First-principles data

According to PBEsol+DMFT, substitutional As on the P site (site 2 of 2) in lithium titanium pyrophosphate in #4 (1 out of 8) has a maximum long-time d-shell magnetic moment in the paramagnetic phase of 0.991 μB and an instantaneous d-shell moment (maximum over sites) of 1.356 μB.
According to PBEsol+DMFT, CaLaFeSnO6 in Pc (remark: not the ground state) has a maximum long-time d-shell magnetic moment in the paramagnetic phase of 4.699 μB and an instantaneous d-shell moment (maximum over sites) of 4.727 μB.
At the PBEsol+DMFT level, Al3CuRh in #156 shows a maximum long-time d-shell magnetic moment in the paramagnetic phase of 0.035 μB, an instantaneous d-shell moment (maximum over sites) of 1.078 μB and a m*/m_band of 1.020.
At the PBEsol+DMFT level, MgRh2Si2Y in #12 shows a maximum long-time d-shell magnetic moment in the paramagnetic phase of 0.050 μB, an instantaneous d-shell moment (maximum over sites) of 1.114 μB and a m*/m_band of 1.042.
At the PBEsol+DMFT level, substitutional Co on the Pt site (4-fold site) in MnPt3Si4Sr2 in #21 (1 out of 9) shows a maximum long-time d-shell magnetic moment in the paramagnetic phase of 2.826 μB and an instantaneous d-shell moment (maximum over sites) of 3.176 μB.
At the PBEsol+DMFT level, the (0001) surface of CrPt3 in #194 (film 11.2 angstroms in thickness) shows a maximum long-time d-shell magnetic moment in the paramagnetic phase of 4.200 μB and an instantaneous d-shell moment (maximum over sites) of 4.309 μB.
At the PBEsol+DMFT level, substitutional P on the Se site in 1T-vanadium(IV) selenide (1 out of 18) shows a maximum long-time d-shell magnetic moment in the paramagnetic phase of 0.677 μB and an instantaneous d-shell moment (maximum over sites) of 1.936 μB.
At the PBEsol+DMFT level, Al2Co2IrMn2Pt in #115 shows a maximum long-time d-shell magnetic moment in the paramagnetic phase of 3.584 μB and an instantaneous d-shell moment (maximum over sites) of 3.741 μB.